According to DFT (r2SCAN), Ba4BiSe2 in I41/amd, No. 141 has an a-axis lattice constant of 10.68 angstrom and a lattice parameter c of 10.47 angstrom.
According to DFT (r2SCAN), CaLaIr4As4 in P4/mmm, No. 123 has an a-axis lattice constant of 4.044 angstrom, a lattice parameter c of 11.84 angstrom, a calculated density of 10.70 g/cm³, an average nearest-neighbor distance of 2.618 angstrom and a mean bond length at the As site for 4-fold coordination of 2.463 angstrom.
At the DFT (r2SCAN) level, ScCoNiGe2 in I-4m2, No. 119 shows an a-axis lattice constant of 3.885 angstrom and a lattice parameter c of 9.843 angstrom.
According to hybrid DFT (HSE06), BaYTe2H in P4/mmm, No. 123 has an a-axis lattice constant of 5.972 angstrom, a lattice parameter c of 4.358 angstrom, a calculated density of 5.154 g/cm³, an average nearest-neighbor distance of 2.805 angstrom and a mean bond length at the Te site for 2-fold coordination of 2.986 angstrom.
According to DFT (PBEsol), ruthenium on the manganese site in MnSn2 in I4/mcm, No. 140 (x_Ru = 25%) has an a-axis lattice constant of 6.519 angstrom, a lattice parameter c of 5.365 angstrom, an average distance from the impurity site to the 10 nearest atoms of 2.778 angstrom and a relative change in volume per atom of 1.266 %.
According to DFT (r2SCAN), YNiZn4 in P-6m2, No. 187 has an a-axis lattice constant of 5.126 angstrom and a lattice parameter c of 4.153 angstrom.
According to DFT (r2SCAN), arsenic on the tellurium site in AgGaTe2 in I-42d, No. 122 (x_As = 25%) has an a-axis lattice constant of 6.258 angstrom, a lattice parameter c of 11.75 angstrom, an average distance from the impurity site to the 4 nearest atoms of 2.480 angstrom and a relative change in volume per atom of -6.382 %.
Experimentally, IrBiTe (pyrite-type derivative) has a density of 12.79 g/cm³ (298 K, X-ray density). At the DFT (r2SCAN) level, ullmannite-type IrBiTe shows an a-axis lattice constant of 6.567 angstrom, a calculated density of 12.40 g/cm³, an average nearest-neighbor distance of 2.706 angstrom and a shortest nearest-neighbor distance of 2.683 angstrom.
According to rVV10, 1T-SiTe2 in P-3m1 has an a-axis lattice constant of 3.840 angstrom and a lattice parameter c of 6.732 angstrom.
At the DFT (PBEsol) level, an atomically thin sheet of TaPtS2Se2 shows an a-axis lattice constant of 3.468 angstrom, a unit cell dimension b of 5.925 angstrom and a geometric thickness (center to center of the outermost atoms) of 3.251 angstrom.
At the DFT (r2SCAN) level, boron on the carbon site (site 1 of 2) in Hf8C3N4 in C2/m, No. 12 (1/6 substitution) shows an a-axis lattice constant of 9.147 angstrom, a unit cell dimension b of 9.176 angstrom, a lattice parameter c of 6.471 angstrom, an average distance from the impurity site to the 6 nearest atoms of 2.299 angstrom and a relative change in volume per atom of 0.793 %.
At the DFT (r2SCAN) level, potassium on the sodium site in Na2AgP in Cmcm, No. 63 (1/16 substitution) shows an a-axis lattice constant of 8.714 angstrom, a unit cell dimension b of 7.198 angstrom, a lattice parameter c of 5.594 angstrom, an average distance from the impurity site to the 15 nearest atoms of 3.405 angstrom and a relative change in volume per atom of 2.200 %.